Calculated properties

We ran HSE06 hybrid DFT on Co incorporated on the Al sublattice in wurtzite AlN (P6$_3$mc) (charge -1, spin 3/2, about C3v symmetry, nucleus: Co with 4 N at 2.02 to 2.03 Å, part of the defect and with the most spin) (remark: transition-metal guests' couplings missed their lab check; the orbital term is left out, and may be large) and found that its ⁵⁹Co isotropic hyperfine parameter a is -116 MHz and its anisotropic ⁵⁹Co hyperfine parameter b (A∥ = a + 2b) is -4.05 MHz.

When OOH on PF$_3$-precovered Ru(0001) (2.9 PF$_3$/nm²) (1.02 nm² cell) is calculated with rev-vdW-DF2 (remark: an adsorbed state may be short-lived), the Bader charge on the adsorbate (net) is -0.59 e, the ΔΦ$_{ads}$ is -0.09 eV and the largest harmonic frequency of the adsorbed species is 3584 cm⁻¹.

We ran HSE06 hybrid DFT on diffusion of interstitial Be in anatase TiO$_2$ (path: the lowest for long-range travel, charge +2) (remark: not checked against measurements) and found that its lowest eigenvalue of the saddle-point elastic dipole tensor relative to the orientation-averaged ground state (positive for lattice expansion) is -2.8 eV, its intermediate principal value of the saddle-point elastic dipole tensor relative to the orientation-averaged ground state (positive = expansive) is 3.1 eV and its highest principal value of the activation elastic dipole tensor (saddle point minus orientation-averaged ground state, positive for expansion) is 7.3 eV.

When the complex formed by N incorporated on the O sublattice and the Li interstitial in monoclinic HfO$_2$ (charge -1, spin 1/2, on the O site with 4 Hf at a mean 2.20 Å, about C1 symmetry, nucleus: Li with 3 O at 1.81 to 2.03 Å, 1 N at 2.04 Å and 6 Hf at 2.51 to 2.81 Å, part of the defect, 2.8 Å from the atom with the most spin) is calculated with HSE06 hybrid DFT (remark: this charge is never the stable one), the a$_{iso}$(⁷Li) is 43.6 MHz, the axial component b of the ⁷Li hyperfine tensor (A∥ = A$_{iso}$ + 2b) is 3.38 MHz, the ⁷Li quadrupolar coupling constant C$_Q$ is -0.12 MHz, the atomic spin population (Voronoi partitioning) is 0.157 electrons, the s-orbital spin population in the atom's PAW sphere is 0.005 electrons and the l = 1 component of the spin population in the atom's PAW sphere is 0.013 electrons.

We ran DD-RSH-CAM on the Si interstitial in S3 Se1 Zn4 (P$\bar{4}$3m) (an ordered alloy) (remark: a lower state may be missing; a charge may not be stable; the guest may have taken a host atom's site; this method missed its lab check) and found that its (-1/-2) defect level above the top of the valence band is 3.29 eV and its (-1/-2) defect level below the bottom of the conduction band is 0.42 eV.

When the etch step (*Ge)GeF3 + HF(g) + HF(g) → *GeH + GeF4(g) + HF(g) (HF breaking the last Ge-Ge back bond, with a second HF as the proton's relay; once the site has reacted with 2 HF) on H-covered Ge(111) with one adatom bound to each topmost Ge (1.25 nm² cell) is calculated with r2SCAN+rVV10 (remark: not checked against measurements; may include the relief of strain in an etched pit; other bonds change too), the reaction energy ΔE$_r$ (free reactants to adsorbed products, desorption excluded) is 0.81 eV.

When perovskite-phase PbTiO$_3$ with Zr occupying 1 of the Ti sites in 8 formula units (stress-free, space group P4mm, pseudocubic axes a ≤ b ≤ c) is calculated with DFT (PBEsol) (remark: not checked against measurements; functionals give different forms of the perovskite cell; the cell is polar, so this may be a frozen ferroelectric's response; includes local shifts around the defects), the formal-charge ionic polarization is 60.8 μC/cm2.

We ran r2SCAN+rVV10 on the InP(110) surface carrying 1.4 adsorbed bromine atoms per nm², with no adsorbates beforehand (1.47 nm² cell) (remark: from a provisional projection) and found that its mean ICOHP per Br–P bond, added Br with 1 P neighbours is -5.28 eV and its mean Br-P bond order (ICOBI) for added Br bonded to 1 P is 0.91.